Calculated properties

Task: estimate the DFT-PBEsol result for Cr at the Σ5 (001) twist GB in fcc Rh (one solute atom per 0.72 nm²) (remark: the same calculation in r2SCAN missed its lab check).
Answer: E$_{seg}$,min (from a bulk Rh substitutional site, negative if bound) -0.12 eV

Task: estimate the DFT-r2SCAN result for interfacial In in the Rh(111)/Si$_3$N$_4$(0001) coincidence interface (beta polymorph of Si$_3$N$_4$) (substituting for Rh 1.1 Å from the interface plane, one solute atom per 1.56 nm², matched at 25:3 surface cells, rotated by 30°, Si3N4 strained by 2% and 2%) (remark: not checked against measurements; an idealized interface, with no sites tried inside the Si3N4).
Answer: dopant or impurity segregation energy, bulk Rh substitutional site as zero (negative if trapped) -0.65 eV

Task: estimate the DFT-r2SCAN result for zirconium at the coincidence-lattice interface of rhodium (111) with the nitrogen-terminated (111) face of TiN (one solute atom per 1.00 nm², matched at 16:13 surface cells, rotated by 13.9°, TiN strained by -0.4% and -0.4%) (remark: not checked against measurements; an idealized interface, with no sites tried inside the TiN).
Answer: E$_{seg}$,min (from a bulk Rh substitutional site, negative if bound) -1.62 eV

Task: estimate the r2SCAN+rVV10 result for interfacial Ti in the Rh(111)/two-layer graphene coincidence supercell (one solute atom per 0.81 nm², matched at 13:16 surface cells, rotated by 13.9°, graphene strained by -1.6% and -1.6%) (remark: not checked against measurements; an idealized interface, with no sites tried inside the graphene).
Answer: E$_{seg}$,min (from a bulk Rh substitutional site, negative if bound) -0.48 eV

Task: estimate the DFT-r2SCAN result for Mg at the coincidence interface of Rh(111) with Ta-terminated WC-type TaN(0001) (substituting on the most compressed Rh site, one solute atom per 1.00 nm², matched at 16:13 surface cells, rotated by 13.9°, TaN strained by 1.5% and 1.5%) (remark: not checked against measurements; an idealized interface, with no sites tried inside the TaN).
Answer: dopant or impurity segregation energy, bulk Rh substitutional site as zero (negative if trapped) 0.00 eV